Computed values

Task: estimate the DD-r2SCANH with spin-orbit coupling result for Ca2HgZnS4 (I-42m).
Answer: calculated band gap 3.08 eV

Task: estimate the r2SCAN result for Al3 Hf2 Ta2(10-13) (P6/mmm).
Answer: work function 4.09 eV